At the HISS level, the (110) surface of Pd5Au4Bi [P4/mmm] (9.5 Å film) shows a computed electronic band gap of 0.00 eV.